Relaxed structures from a DFT study of an ordered monolayer of the amine C10H6F17N (R-NH2 → RNH2*, R = 1H,1H,2H,2H-perfluorodecyl) on bare AlN(10-10)

They can include metastable forms, forms that only their symmetry keeps from distorting, and reference structures, such as a clean host or a free molecule. Many lattices were held, and may come from another functional. Learned potentials proposed many of the starting structures, and made any amorphous part.

A slab (16 Al, 10 C, 17 F, 6 H and 17 N atoms), relaxed in rev-vdW-DF2 with the first 16 atoms held:
66
Lattice="5.4756 2.9243 0 -2.3426 4.3864 0 0 0 42" pbc="T T F"
N 0.482 2.393 1
N 3.22 3.856 1
Al 1.306 0.851 1.201
Al 4.044 2.313 1.201
Al -1.162 2.178 1.763
Al 1.576 3.64 1.763
N -2.057 3.853 1.84
N 0.681 5.315 1.84
N -0.898 1.683 3.64
N 1.839 3.146 3.64
Al -0.01 0.019 3.68
Al 2.728 1.481 3.68
Al 0.197 2.927 4.512
Al 2.935 4.389 4.512
N -0.699 4.605 4.535
N 2.039 6.067 4.535
Al 1.351 0.737 6.348
N 0.44 2.402 6.329
N 3.237 3.893 6.332
Al 4.117 2.206 6.351
Al 1.563 3.662 7.149
N 0.667 5.325 7.2
Al -1.175 2.204 7.31
N -2.068 3.892 7.298
N 1.855 3.113 8.881
Al 2.787 1.491 8.999
Al 5.41 2.898 9.138
N -0.899 1.694 9.238
Al 0.327 2.993 9.93
Al 2.761 4.389 9.937
N -0.678 4.599 9.921
N 1.999 6.048 9.947
H -0.789 4.921 10.893
N 1.644 3.373 11.436
H 2.243 2.558 11.647
H 2.614 5.702 12.54
H 0.387 4.647 12.555
C 1.273 4.009 12.716
C 2.41 4.888 13.26
H 3.323 4.285 13.398
H 0.989 3.254 13.47
F 0.11 0.207 14.419
F 3.22 1.864 14.467
C 2.034 5.484 14.597
F -1.152 2.803 15.157
C 3.134 6.402 15.221
F 1.747 4.48 15.493
F 0.932 1.617 16.579
C 2.883 6.848 16.707
F 4.018 3.098 16.751
F -0.301 4.2 17.247
C 0.852 0.475 17.322
F 2.825 5.726 17.479
F 1.653 3.014 18.749
C 0.606 0.866 18.828
F -0.614 1.469 18.926
F 0.581 5.659 19.27
C 1.69 1.835 19.432
F -1.745 4.109 19.572
F 2.493 4.349 20.924
C 1.503 2.145 20.958
F 0.258 2.667 21.161
F 3.795 2.668 21.478
C 2.539 3.159 21.558
F 1.623 0.991 21.675
F 2.231 3.351 22.861

A slab (16 Al, 10 C, 17 F, 6 H and 17 N atoms), relaxed in rev-vdW-DF2 with the first 16 atoms held:
66
Lattice="5.4756 2.9243 0 -2.3426 4.3864 0 0 0 42" pbc="T T F"
N 0.482 2.393 1
N 3.22 3.856 1
Al 1.306 0.851 1.201
Al 4.044 2.313 1.201
Al -1.162 2.178 1.763
Al 1.576 3.64 1.763
N -2.057 3.853 1.84
N 0.681 5.315 1.84
N -0.898 1.683 3.64
N 1.839 3.146 3.64
Al -0.01 0.019 3.68
Al 2.728 1.481 3.68
Al 0.197 2.927 4.512
Al 2.935 4.389 4.512
N -0.699 4.605 4.535
N 2.039 6.067 4.535
Al 1.361 0.738 6.346
N 0.465 2.412 6.326
N 3.214 3.883 6.337
Al 4.105 2.2 6.351
Al -1.166 2.21 7.241
Al 1.555 3.66 7.208
N 0.66 5.333 7.238
N -2.068 3.884 7.256
N 1.839 3.125 9.006
Al 2.769 1.482 9.06
N -0.88 1.69 9.084
Al 5.426 2.908 9.086
Al 2.865 4.473 9.742
N -0.7 4.591 9.896
N 2.032 6.048 9.927
Al 0.238 2.94 10.001
H -0.883 4.882 10.868
N 0.72 2.72 11.751
H 1.515 2.141 12.028
H -0.755 3.912 12.673
H 1.396 5.218 12.728
C 0.19 3.397 12.928
C 1.215 4.417 13.468
H 2.171 3.895 13.637
H -0.066 2.684 13.731
F 1.966 1.389 14.603
F 4.287 2.709 14.606
C 0.787 5.031 14.78
F 3.068 5.335 15.352
C 1.861 5.979 15.409
F 0.489 4.042 15.688
F -0.333 1.186 16.758
F 2.737 2.678 16.926
C 1.602 6.426 16.891
C 5.049 2.975 17.509
F -1.582 3.77 17.451
F 1.536 5.307 17.667
F 0.398 2.586 18.925
C 4.792 3.378 19.009
F 3.578 3.998 19.089
F -0.71 5.215 19.483
C 0.405 1.412 19.619
F 2.416 6.628 19.762
C 0.201 1.743 21.139
F 1.246 3.92 21.102
F -1.033 2.3 21.313
F 2.496 2.213 21.697
C 1.251 2.735 21.746
F 0.275 0.594 21.871
F 0.925 2.949 23.043

A slab (40 Al, 20 C, 34 F, 12 H and 42 N atoms), relaxed in rev-vdW-DF2 with the first 40 atoms held:
148
Lattice="-1.9475 10.235 0 -7.8182 1.4622 0 0 0 42" pbc="T T F"
N -2.256 0.931 1
N -7.336 3.856 1
N -4.598 5.318 1
N -1.861 6.78 1
N -6.941 9.704 1
Al -6.512 2.313 1.201
Al -3.774 3.775 1.201
Al -1.037 5.237 1.201
Al -6.117 8.161 1.201
Al -3.379 9.623 1.201
Al -1.162 2.178 1.763
N -4.794 2.39 1.84
N -2.057 3.852 1.84
Al -6.243 5.102 1.763
Al -3.505 6.564 1.763
N -7.137 6.777 1.84
N -4.399 8.239 1.84
Al -8.585 9.489 1.763
Al -5.847 10.951 1.763
N -9.48 11.163 1.84
N -0.898 1.683 3.64
N -5.979 4.608 3.64
N -3.241 6.07 3.64
N -8.321 8.994 3.64
N -5.583 10.456 3.64
Al -0.01 0.019 3.68
Al -5.09 2.944 3.68
Al -2.352 4.406 3.68
Al -7.433 7.33 3.68
Al -4.695 8.792 3.68
Al -2.541 1.465 4.512
N -6.175 1.681 4.535
N -3.437 3.143 4.535
Al -7.621 4.389 4.512
Al -4.884 5.851 4.512
N -8.517 6.067 4.535
Al -2.146 7.314 4.512
N -5.78 7.529 4.535
N -3.042 8.991 4.535
Al -7.226 10.238 4.512
N -2.279 0.946 6.338
Al -3.71 3.661 6.345
N -7.346 3.879 6.331
N -4.602 5.337 6.323
N -1.879 6.803 6.341
Al -6.063 8.054 6.345
N -6.954 9.728 6.33
Al -6.45 2.196 6.353
Al -0.977 5.127 6.351
Al -3.317 9.507 6.356
Al -1.177 2.192 7.206
N -4.793 2.418 7.236
Al -6.243 5.134 7.207
Al -3.534 6.586 7.231
N -7.145 6.802 7.24
N -4.427 8.261 7.243
Al -8.597 9.531 7.225
Al -5.876 10.967 7.247
N -9.497 11.199 7.243
N -2.072 3.872 7.251
N -0.893 1.668 9.045
N -5.948 4.592 9.011
N -8.318 8.979 9.031
Al -5.126 2.884 9.054
Al -2.297 4.415 9.078
N -3.26 6.044 9.075
Al -7.459 7.302 9.068
Al -4.666 8.804 9.067
N -5.61 10.45 9.084
Al -9.73 11.685 9.131
Al -7.645 4.484 9.706
Al -2.211 7.434 9.703
Al -2.541 1.459 9.819
N -6.163 1.697 9.929
N -3.412 3.107 9.909
N -8.496 6.043 9.925
N -5.766 7.51 9.879
N -3.051 8.991 9.903
Al -4.921 5.829 9.981
Al -7.315 10.282 10.016
H -3.589 3.509 10.847
H -5.931 7.887 10.831
F -2.001 1.228 11.741
N -4.855 5.264 11.729
N -7.125 9.53 11.713
H -4.37 1.747 11.875
H -7.559 8.617 11.881
H -5.378 4.455 12.071
H -4.217 7.158 12.356
C -4.2 1.239 12.841
C -4.509 6.188 12.8
H -2.544 5.294 12.937
C -7.128 10.302 12.944
C -2.743 0.843 12.977
F -4.458 9.759 13.104
H -8.112 10.753 13.178
F -7.604 2.626 13.42
H -5.362 6.404 13.474
H -4.423 1.993 13.61
C -3.326 5.654 13.627
F -2.277 7.774 13.749
F -1.978 2.934 13.803
H -6.853 9.677 13.812
C -2.016 1.604 14.133
H -3.645 4.803 14.249
F -8.32 7.379 14.329
C -0.575 1.161 14.54
C -2.707 6.702 14.517
F -7.249 4.675 15.001
F -2.591 10.134 15.041
F -2.823 1.438 15.227
C -1.456 6.175 15.286
F -3.625 7.198 15.424
F -5.698 2.316 15.499
C -7.727 3.559 15.628
F -8.277 9.735 15.8
F -1.783 4.992 15.901
F -6.635 7.255 16.244
C -6.548 2.882 16.415
C -8.657 8.558 16.385
F -0.856 2.464 16.537
F -4.962 4.664 16.492
F -5.85 9.712 16.872
C -7.414 7.938 17.132
F -7.058 1.907 17.211
C -5.718 3.873 17.312
F -1.788 7.364 17.326
F -3.943 2.326 17.642
C -6.514 9.008 17.837
F -6.584 4.659 18.013
F -7.876 7.069 18.078
F -3.506 9.568 18.097
F -4.888 7.299 18.234
C -4.764 3.17 18.335
F -3.065 4.883 18.395
F -7.318 9.859 18.539
C -5.452 8.396 18.82
F -5.503 2.452 19.228
C -3.858 4.126 19.18
C -4.3 9.388 19.19
F -4.842 10.59 19.55
F -3.075 3.366 19.979
F -4.615 4.931 19.957
F -6.084 8.009 19.966
F -2.916 7.667 20.143
C -3.377 8.92 20.363
F -2.322 9.763 20.44
F -4.037 8.945 21.54

A slab (40 Al, 20 C, 34 F, 12 H and 42 N atoms), relaxed in rev-vdW-DF2 with the first 40 atoms held:
148
Lattice="-1.9475 10.235 0 -7.8182 1.4622 0 0 0 42" pbc="T T F"
N -2.256 0.931 1
N -7.336 3.856 1
N -4.598 5.318 1
N -1.861 6.78 1
N -6.941 9.704 1
Al -6.512 2.313 1.201
Al -3.774 3.775 1.201
Al -1.037 5.237 1.201
Al -6.117 8.161 1.201
Al -3.379 9.623 1.201
Al -1.162 2.178 1.763
N -4.794 2.39 1.84
N -2.057 3.852 1.84
Al -6.243 5.102 1.763
Al -3.505 6.564 1.763
N -7.137 6.777 1.84
N -4.399 8.239 1.84
Al -8.585 9.489 1.763
Al -5.847 10.951 1.763
N -9.48 11.163 1.84
N -0.898 1.683 3.64
N -5.979 4.608 3.64
N -3.241 6.07 3.64
N -8.321 8.994 3.64
N -5.583 10.456 3.64
Al -0.01 0.019 3.68
Al -5.09 2.944 3.68
Al -2.352 4.406 3.68
Al -7.433 7.33 3.68
Al -4.695 8.792 3.68
Al -2.541 1.465 4.512
N -6.175 1.681 4.535
N -3.437 3.143 4.535
Al -7.621 4.389 4.512
Al -4.884 5.851 4.512
N -8.517 6.067 4.535
Al -2.146 7.314 4.512
N -5.78 7.529 4.535
N -3.042 8.991 4.535
Al -7.226 10.238 4.512
N -2.265 0.959 6.344
Al -6.453 2.204 6.348
N -7.349 3.874 6.328
N -4.625 5.329 6.334
N -1.869 6.805 6.332
Al -6.052 8.045 6.349
N -6.944 9.725 6.326
Al -3.715 3.654 6.357
Al -0.977 5.119 6.356
Al -3.314 9.515 6.354
Al -3.917 0.735 7.222
Al -1.165 2.224 7.235
N -2.079 3.882 7.239
Al -6.28 5.121 7.234
Al -3.527 6.586 7.186
N -7.145 6.804 7.229
N -4.408 8.266 7.24
Al -8.585 9.521 7.208
N -9.481 11.193 7.247
N -4.819 2.406 7.257
N -3.248 6.043 9.024
N -8.297 8.989 9.028
N -0.871 1.685 9.059
Al -5.053 2.95 9.09
Al -2.32 4.374 9.119
N -6.001 4.586 9.07
Al -7.432 7.275 9.079
Al -4.655 8.76 9.103
Al -1.977 10.23 9.078
N -5.58 10.431 9.066
Al -2.589 1.584 9.69
Al -4.954 5.95 9.696
Al -2.199 7.401 9.668
N -6.151 1.637 9.932
N -3.435 3.134 9.923
N -8.528 6.095 9.906
N -5.774 7.522 9.918
N -3.014 8.969 9.918
Al -7.23 10.228 9.915
Al -7.675 4.485 10.022
H -6.386 2.094 10.843
H -6.248 8.575 11.241
H -8.421 7.915 11.619
N -7.359 3.726 11.704
N -6.881 9.351 11.659
H -1.257 1.078 11.877
H -9.425 10.278 12.152
H -1.984 3.478 12.325
H -6.639 4.136 12.307
C -7.984 8.628 12.346
H -6.336 9.898 12.338
C -0.634 1.753 12.509
F -3.045 6.694 12.451
C -9.022 9.593 12.923
F -3.544 1.515 13.082
C -1.553 2.845 13.121
H -7.567 7.999 13.146
H -0.269 1.108 13.328
F -4.05 9.019 13.275
C -2.377 7.353 13.483
H -8.579 10.2 13.729
H -0.962 3.49 13.794
C -2.671 2.231 13.921
F -3.944 4.236 13.876
C -3.414 8.263 14.225
F -5.17 6.662 14.293
F -5.851 2.651 14.419
F -1.944 6.372 14.35
C -3.555 3.23 14.718
F -2.178 1.322 14.837
F -6.26 9.073 14.798
F -2.707 9.097 15.047
C -4.485 7.531 15.101
C -4.853 2.614 15.36
F -4.632 1.311 15.689
F -2.777 3.768 15.71
C -5.534 8.473 15.794
F -7.177 6.755 16.112
F -3.83 6.844 16.075
F -7.645 3.783 16.188
F -8.307 9.31 16.389
F -5.235 4.685 16.481
F -4.873 9.424 16.505
F -7.086 1.705 16.748
C -5.353 3.34 16.656
C -6.529 7.758 16.782
C -6.85 3.023 17.001
C -7.623 8.704 17.404
F -1.652 5.744 17.491
F -4.56 2.953 17.698
F -5.799 7.225 17.802
F -1.577 0.91 18.017
F -1.429 3.111 18.25
F -7.002 9.661 18.155
C -8.681 7.969 18.298
F -2.401 8.362 18.304
C -7.241 3.307 18.491
C -0.973 1.916 18.716
F -6.69 4.496 18.875
C -1.807 7.455 19.112
F -8.051 7.162 19.201
F -6.727 2.311 19.272
F -2.766 6.7 19.692
F -8.943 9.567 20.077
C -1.425 1.788 20.205
F -2.747 2.06 20.278
F -1.218 0.539 20.673
F -0.753 2.669 20.98

A slab (40 Al, 20 C, 34 F, 12 H and 42 N atoms), relaxed in rev-vdW-DF2 with the first 40 atoms held:
148
Lattice="-1.9475 10.235 0 -7.8182 1.4622 0 0 0 42" pbc="T T F"
N -2.256 0.931 1
N -7.336 3.856 1
N -4.598 5.318 1
N -1.861 6.78 1
N -6.941 9.704 1
Al -6.512 2.313 1.201
Al -3.774 3.775 1.201
Al -1.037 5.237 1.201
Al -6.117 8.161 1.201
Al -3.379 9.623 1.201
Al -1.162 2.178 1.763
N -4.794 2.39 1.84
N -2.057 3.852 1.84
Al -6.243 5.102 1.763
Al -3.505 6.564 1.763
N -7.137 6.777 1.84
N -4.399 8.239 1.84
Al -8.585 9.489 1.763
Al -5.847 10.951 1.763
N -9.48 11.163 1.84
N -0.898 1.683 3.64
N -5.979 4.608 3.64
N -3.241 6.07 3.64
N -8.321 8.994 3.64
N -5.583 10.456 3.64
Al -0.01 0.019 3.68
Al -5.09 2.944 3.68
Al -2.352 4.406 3.68
Al -7.433 7.33 3.68
Al -4.695 8.792 3.68
Al -2.541 1.465 4.512
N -6.175 1.681 4.535
N -3.437 3.143 4.535
Al -7.621 4.389 4.512
Al -4.884 5.851 4.512
N -8.517 6.067 4.535
Al -2.146 7.314 4.512
N -5.78 7.529 4.535
N -3.042 8.991 4.535
Al -7.226 10.238 4.512
N -2.261 0.954 6.329
Al -3.719 3.668 6.341
N -4.627 5.333 6.312
N -1.861 6.795 6.309
Al -3.317 9.516 6.342
Al -6.447 2.199 6.36
N -7.332 3.884 6.364
Al -8.784 6.576 6.354
Al -6.071 8.049 6.354
N -6.969 9.733 6.351
Al -3.909 0.757 7.212
Al -1.168 2.188 7.24
N -2.068 3.845 7.217
Al -3.526 6.593 7.153
N -4.409 8.271 7.212
Al -8.622 9.49 7.25
N -4.803 2.435 7.263
Al -6.237 5.152 7.275
N -7.157 6.813 7.272
N -9.5 11.183 7.257
N -3.234 6.027 8.874
Al -2.303 4.405 9.007
Al -4.742 8.752 9.025
N -5.569 10.451 9.015
Al -7.772 1.478 9.088
N -0.89 1.673 9.09
Al -5.116 2.922 9.1
N -8.379 8.959 9.127
N -5.919 4.641 9.168
Al -7.415 7.298 9.169
Al -7.275 10.317 9.72
Al -7.661 4.504 9.807
N -6.151 1.653 9.93
N -3.412 3.135 9.902
Al -4.785 6.034 9.931
N -8.551 6.056 9.936
Al -2.272 7.22 9.916
N -5.769 7.559 9.931
N -3.041 8.958 9.881
Al -2.556 1.438 9.973
H -3.249 9.32 10.825
H -3.588 3.42 10.877
N -3.33 6.416 11.434
N -2.492 0.884 11.739
H -2.802 5.586 11.742
H -1.556 3.45 11.948
H -4.882 10.219 11.942
F -7.166 4.053 12.049
H -4.551 7.867 12.305
H -2.237 8.836 12.473
C -3.72 7.211 12.617
F -8.435 8.35 12.702
C -2.649 1.773 12.883
H -3.641 2.278 12.913
C -1.602 2.894 12.905
C -8.006 3.872 13.196
C -2.618 8.106 13.207
H -4.119 6.559 13.409
F -7.931 2.541 13.488
H -1.885 3.634 13.671
C -1.415 7.353 13.74
H -2.576 1.211 13.83
F -5.088 4.094 13.914
F -7.88 10.743 13.855
F -7.169 5.948 13.985
H -3.05 8.691 14.034
F -6.198 8.751 14.333
C -7.347 4.652 14.382
F -1.805 6.241 14.463
C -8.335 9.72 14.647
C -5.991 4.118 14.947
C -7.085 9.064 15.328
F -6.17 2.851 15.416
F -8.258 4.618 15.409
F -4.979 6.178 15.632
F -9.134 10.247 15.629
F -4.059 0.917 15.782
F -3.288 3.847 15.88
F -7.455 7.921 15.974
C -5.385 4.97 16.128
F -4.278 8.835 16.073
C -6.368 9.98 16.389
C -4.156 4.292 16.839
F -1.595 0.934 16.956
C -5.084 9.357 17.046
F -6.352 5.18 17.064
F -2.68 6.155 17.067
F -7.247 10.251 17.395
F -4.602 3.227 17.563
C -3.376 5.249 17.812
F -5.471 8.353 17.882
C -4.224 10.396 17.855
F -1.62 3.641 18.016
F -2.565 8.703 18.192
F -7.137 2.321 18.372
F -3.1 0.962 18.59
F -4.278 5.913 18.593
F -8.319 7.494 18.669
C -2.369 4.512 18.757
C -3.195 9.732 18.832
C -0.136 0.458 19.367
C -1.374 5.451 19.518
F -3.068 3.815 19.697
F -3.867 9.24 19.911
F -0.688 1.545 19.952
F -2.046 6.414 20.188
F -9.166 11.491 20.286
F -8.497 6.167 20.405

A slab (24 Al, 10 C, 17 F, 6 H and 25 N atoms), relaxed in rev-vdW-DF2 with the first 24 atoms held:
82
Lattice="8.2133 4.3864 0 -2.3426 4.3864 0 0 0 42" pbc="T T F"
N 0.482 2.393 1
N 3.22 3.856 1
N 5.958 5.318 1
Al 1.306 0.851 1.201
Al 4.044 2.313 1.201
Al 6.782 3.775 1.201
Al -1.162 2.178 1.763
Al 1.576 3.64 1.763
N -2.057 3.853 1.84
Al 4.313 5.102 1.763
N 0.681 5.315 1.84
N 3.419 6.777 1.84
N -0.898 1.683 3.64
N 1.839 3.146 3.64
N 4.577 4.608 3.64
Al -0.01 0.019 3.68
Al 2.728 1.481 3.68
Al 5.466 2.944 3.68
Al 0.197 2.927 4.512
Al 2.935 4.389 4.512
N -0.699 4.605 4.535
Al 5.672 5.851 4.512
N 2.039 6.067 4.535
N 4.776 7.529 4.535
N 0.466 2.413 6.336
Al 6.84 3.666 6.341
N 3.212 3.88 6.34
N 5.946 5.339 6.323
Al 1.371 0.736 6.355
Al 4.104 2.196 6.357
Al 1.557 3.666 7.218
Al 4.314 5.135 7.221
Al 7.025 6.586 7.226
N 3.416 6.807 7.244
N 6.132 8.26 7.232
N 0.669 5.342 7.251
Al 0.041 0.031 9.049
N 7.296 6.051 9.038
Al 5.438 2.907 9.066
N 1.85 3.121 9.064
N 4.603 4.606 9.051
Al 0.401 5.824 9.14
Al 2.888 4.499 9.715
Al 0.136 2.997 9.768
N -0.7 4.572 9.903
N 2.055 6.06 9.926
N 4.786 7.528 9.891
Al 5.672 5.853 9.992
H 4.632 7.867 10.854
F 0.406 2.29 11.687
N 5.888 5.444 11.791
H -1.587 3.838 12.035
H 5.564 4.521 12.092
F 2.185 3.699 12.607
F 0.479 5.119 12.755
C -1.471 3.177 12.917
C 5.769 6.367 12.917
C -0.021 2.805 12.979
H 4.761 6.838 12.996
C 1.003 3.973 13.263
F 0.23 1.771 13.833
H -1.689 3.796 13.805
H 5.915 5.818 13.862
F 2.217 6.397 14.169
F 3.674 4.748 14.495
C 1.375 4.227 14.767
C 2.508 5.311 14.938
F 1.828 3.077 15.337
F 0.243 4.627 15.425
F 3.945 7.727 15.635
F 5.146 5.978 16.29
C 2.755 5.801 16.41
C 4.028 6.718 16.555
F 1.67 6.511 16.832
F -0.042 0.187 17.144
F 2.907 4.71 17.214
C 4.218 7.367 17.967
F 5.582 3.905 18.175
F 6.611 7.198 18.202
C 5.598 8.089 18.155
F 4.125 6.405 18.93
F 7.912 4.386 19.319

A slab (24 Al, 10 C, 17 F, 6 H and 25 N atoms), relaxed in rev-vdW-DF2 with the first 24 atoms held:
82
Lattice="8.2133 4.3864 0 -2.3426 4.3864 0 0 0 42" pbc="T T F"
N 0.482 2.393 1
N 3.22 3.856 1
N 5.958 5.318 1
Al 1.306 0.851 1.201
Al 4.044 2.313 1.201
Al 6.782 3.775 1.201
Al -1.162 2.178 1.763
Al 1.576 3.64 1.763
N -2.057 3.853 1.84
Al 4.313 5.102 1.763
N 0.681 5.315 1.84
N 3.419 6.777 1.84
N -0.898 1.683 3.64
N 1.839 3.146 3.64
N 4.577 4.608 3.64
Al -0.01 0.019 3.68
Al 2.728 1.481 3.68
Al 5.466 2.944 3.68
Al 0.197 2.927 4.512
Al 2.935 4.389 4.512
N -0.699 4.605 4.535
Al 5.672 5.851 4.512
N 2.039 6.067 4.535
N 4.776 7.529 4.535
N 0.469 2.414 6.334
Al 6.838 3.666 6.341
N 3.212 3.881 6.342
N 5.946 5.339 6.323
Al 1.37 0.736 6.355
Al 4.102 2.195 6.357
Al 1.557 3.666 7.223
Al 4.314 5.137 7.224
Al 7.029 6.586 7.22
N 3.414 6.808 7.242
N 6.131 8.257 7.233
N 0.667 5.342 7.253
Al 0.041 0.03 9.049
N 7.308 6.053 9.026
Al 5.428 2.906 9.062
N 1.849 3.124 9.071
N 4.608 4.613 9.055
Al 0.398 5.825 9.142
Al 2.893 4.5 9.722
Al 0.134 3 9.781
N -0.707 4.576 9.91
N 2.053 6.058 9.924
N 4.777 7.522 9.886
Al 5.692 5.86 9.985
H 4.579 7.782 10.861
F 0.449 2.413 11.746
N 5.995 5.591 11.788
H -1.516 4.019 12.048
H 6.624 4.848 12.089
F 2.232 3.838 12.638
F 0.537 5.278 12.707
H 4.798 6.971 12.847
C -1.428 3.363 12.937
C 5.816 6.533 12.878
C 0.016 2.984 13.019
C 1.047 4.15 13.266
H -1.656 3.969 13.832
H 5.875 6.01 13.846
F 0.254 1.972 13.906
F 2.188 6.638 14.138
F 3.68 5.019 14.459
C 1.396 4.463 14.765
C 2.512 5.565 14.913
F 1.849 3.335 15.38
F 0.25 4.874 15.394
F 6.271 3.618 15.545
F 5.165 6.289 16.219
C 2.778 6.075 16.377
C 4.038 7.016 16.484
F 4.032 2.383 16.815
F -0.077 0.545 17.004
F 2.968 4.998 17.189
C 4.241 7.695 17.88
C 5.607 8.452 18.028
F -1.571 3.2 18.062
F 5.589 4.214 18.091
F 4.19 6.747 18.86
F 7.931 4.762 19.186

A slab (24 Al, 10 C, 17 F, 6 H and 25 N atoms), relaxed in rev-vdW-DF2 with the first 24 atoms held:
82
Lattice="8.2133 4.3864 0 -2.3426 4.3864 0 0 0 42" pbc="T T F"
N 0.482 2.393 1
N 3.22 3.856 1
N 5.958 5.318 1
Al 1.306 0.851 1.201
Al 4.044 2.313 1.201
Al 6.782 3.775 1.201
Al -1.162 2.178 1.763
Al 1.576 3.64 1.763
N -2.057 3.853 1.84
Al 4.313 5.102 1.763
N 0.681 5.315 1.84
N 3.419 6.777 1.84
N -0.898 1.683 3.64
N 1.839 3.146 3.64
N 4.577 4.608 3.64
Al -0.01 0.019 3.68
Al 2.728 1.481 3.68
Al 5.466 2.944 3.68
Al 0.197 2.927 4.512
Al 2.935 4.389 4.512
N -0.699 4.605 4.535
Al 5.672 5.851 4.512
N 2.039 6.067 4.535
N 4.776 7.529 4.535
Al 1.364 0.741 6.342
N 0.471 2.414 6.322
N 3.202 3.875 6.338
N 5.951 5.344 6.339
Al 4.104 2.197 6.356
Al 6.84 3.657 6.358
Al -1.163 2.213 7.23
Al 1.548 3.656 7.22
N -2.059 3.885 7.232
Al 4.3 5.134 7.216
N 0.657 5.331 7.246
N 3.398 6.802 7.246
N -0.867 1.692 9.047
N 1.831 3.12 9.047
Al 8.166 4.369 9.053
N 4.588 4.591 9.062
Al 0.429 5.863 9.069
Al 3.143 7.298 9.134
Al 2.866 4.493 9.711
Al 5.639 5.959 9.755
N -0.698 4.577 9.901
N 2.031 6.052 9.93
N 4.791 7.52 9.886
Al 0.214 2.921 10.003
H -0.921 4.903 10.855
F 6.15 5.428 11.657
N 0.601 2.496 11.778
H 1.568 2.238 11.987
F 3.726 5.076 12.731
H -0.764 3.711 12.835
F 5.295 7.137 12.859
C -0.097 2.842 12.997
C 5.916 5.941 12.998
F 5.32 3.66 13.342
C 4.848 4.921 13.514
H 7.782 5.134 13.649
C 7.252 6.098 13.663
H 0.611 3.157 13.779
F 3.093 3.102 14.624
H 7.053 6.367 14.716
F 2.037 5.043 14.854
C 4.41 5.067 15.008
C 3.075 4.284 15.309
F 4.219 6.383 15.313
F 5.419 4.591 15.803
F 1.195 2.303 16.297
C 2.83 3.96 16.824
F 0.461 4.331 16.827
C 1.397 3.38 17.118
F 3.753 3.039 17.227
F 3.001 5.107 17.542
F -0.65 1.418 18.05
C 1.161 2.913 18.594
F -1.191 3.419 18.779
F 2.005 1.883 18.883
C -0.295 2.415 18.894
F 1.422 3.951 19.439
F -0.33 1.946 20.159
